{"formula": "rhombohedral KInO2 (10-14) surface", "sg": "R-3m", "xc": "r²SCAN", "remark": "on (10−14), with the saddle 0.61 eV below the gas", "barrier to splitting gaseous H2O in the try's functional [eV]": 0.00}